RbAl2PS6 in I422
functional: r2SCAN
average volume per atom: 29.3 Å3/atom

LiEuSb in P6_3/mmc, hexagonal
functional: r²SCAN+rVV10
density ρ: 6.00 g/cm3
ΔE vs. competing phases: 14 meV per atom
cohesive energy of the solid: 3.37 eV per atom
DOS at the Fermi level: 0.18 per eV per atom

Ba2NiWO6 in Fm-3m
functional: r²SCAN+U
density ρ: 7.70 g/cm3
ΔE vs. competing phases: -30 meV per atom

Ba3TaVO8 in P-3, trigonal
functional: HSE06
theoretical energy gap: 4.64 eV

CaCoO2 in R-3m, double counting: following, kelvin: 600
functional: PBEsol+DMFT at 600 K, paramagnetic
E_g (DMFT, paramagnetic): 4.4 eV
DMFT long-time local moment along one axis in the paramagnetic state, maximum over sites: 2.9 μ_B
maximum DMFT instantaneous local moment √⟨m_z²⟩: 2.91 μ_B

Ta7N9 in P-6, hexagonal
functional: PBE
density ρ: 13.69 g/cm3
ΔE vs. competing phases: 9 meV per atom
cohesive energy of the solid: 7.62 eV per atom
DOS at the Fermi level: 0.17 per eV per atom

Sr2BiFeO6 in P2_1/c, monoclinic
functional: r²SCAN+U
average volume per atom: 13.3 Å3/atom

CoWOF6 in Imm2, orthorhombic
functional: PBE
formation energy per atom: -2.25 eV per atom

RbCd3RhO5 in P2/m, monoclinic
functional: r2SCAN
density ρ: 7.51 g/cm3
ΔE vs. competing phases: 73 meV per atom
cohesive energy of the solid: 3.52 eV per atom

bismuth manganese trioxide in R-3, rhombohedral
functional: HSE06
formation energy per atom: -1.44 eV per atom

B8Se6S9 in P63/m
functional: HSE06+D3
total magnetic moment per atom: 0.00 μB per atom

C8N4S2 in Imm2, orthorhombic
functional: r²SCAN+rVV10
total magnetic moment per atom: 0.00 μB per atom